When TmMg3TlPb3 (space group P63/mmc) is calculated with r²SCAN, the energy of formation is -0.18 eV/atom.
When K2PdI3Cl (space group Amm2) is calculated with r2SCAN+rVV10, the energy of formation is -1.20 eV/atom.
We ran r²SCAN on In1 Li5 S4 (space group I222) and found that its energy of formation is -1.31 eV/atom.
When Al1 Gd4 Zn1 (space group I422) is calculated with GGA-PBE, the volume is 27.9 Å³/atom.
We ran r2SCAN+rVV10 on LaI2 (space group P-3m1) and found that its energy of formation is -1.58 eV/atom.
We ran GGA-PBE on eta carbide (Fe2C) and found that its density is 7.26 g/cm³, its energy above competing phases is 43 meV/atom, its cohesive energy is 5.85 eV/atom and its states at Fermi level is 0.81 per eV per atom. In the lab, Fe2C (phase not stated) shows a density of 7.16 g/cm³ (X-ray density).
When Co1 F6 Ge1 (space group R-3) is calculated with r2SCAN+U, the density is 4.29 g/cm³ and the energy above competing phases is -99 meV/atom.
When La2CoTcO6 (space group P21/c) is calculated with r2SCAN+U, the calculated least direct gap is 1.85 eV.
When Fe2 Na1 O6 Sr1 (space group Fm-3m) (transition: Curie) is calculated with PBE force theorem, Monte Carlo, the Curie temperature by the force theorem is 376 K.
When As2 Cl6 O2 (space group P21/c) is calculated with HSE, the calculated least direct gap is 4.17 eV.
We ran r²SCAN on F7 K1 Mg1 Ni1 (space group P-1) and found that its mass that the first step gives off as F2 is 3.7 %.
We ran r2SCAN+U+rVV10 on Ni(OH)3 (space group P1) and found that its largest atomic moment is 1.62 μB, its magnetisation is 0.25 T and its lead of parallel spins over the best other order is 8 meV per magnetic atom.
We ran r2SCAN+rVV10 on Bi1 Gd1 Se3 (space group R3m) and found that its net moment is 0.00 μB/atom.
We ran r2SCAN+U on GaCrV2O6 (space group R3) and found that its largest atomic moment is 2.43 μB, its magnetisation is 0.00 T and its lead of parallel spins over the best other order is -21 meV per magnetic atom.
We ran r2SCANh on Cs2AgBiCl6 double perovskite (space group Fm-3m) and found that its calculated least direct gap is 3.87 eV and its density is 4.18 g/cm³.
We ran r2SCAN+U+rVV10 on LiNbO3-type lead nickelate and found that its calculated band gap is 0.31 eV.
We ran HSE on sodium fluoride (space group Cmmm) and found that its calculated least direct gap is 7.89 eV. When NaF (Fm-3m) is measured, the band gap is 11.5 eV (approximate value).
We ran HSE on Bi2O2(SeO3) (space group Cmc21) and found that its calculated least direct gap is 4.23 eV.
We ran r²SCAN on MoAlB MAB phase (space group Cmcm) and found that its net moment is 0.00 μB/atom.
When Fe2 Ir1 Si1 (space group F-43m) is calculated with a learned potential, harmonic, on a structure that the potential relaxed and DFT didn't, the lowest optical phonon at Γ (negative if imaginary) by a learned potential is 207 cm⁻¹, the highest phonon at Γ without the LO shift by a learned potential is 297 cm⁻¹, the lowest phonon among the waves that double the cell (negative if imaginary) by a learned potential is 86 cm⁻¹, the most imaginary phonon (negative, or 0 if there is none) by a learned potential is 0 cm⁻¹, the top of the phonon spectrum by a learned potential is 337 cm⁻¹ and the mean phonon frequency by a learned potential is 213 cm⁻¹.
We ran r2SCAN+rVV10 on Br1 Nb1 S1 (space group F-43m) (remark: the magnetic order is undecided) and found that its net moment is 0.00 μB/atom.
When Eu1 N1 Si2 W2 (space group P4/mmm) is calculated with r²SCAN, the density is 10.36 g/cm³, the energy above competing phases is 150 meV/atom, the cohesive energy is 5.87 eV/atom and the states at Fermi level is 0.59 per eV per atom.
When Ca4FeO5 (space group C2/m) is calculated with r2SCAN+U, the calculated band gap is 2.28 eV.
We ran HSE on P2 S1 Se2 (space group Cmc21) and found that its calculated band gap is 1.75 eV.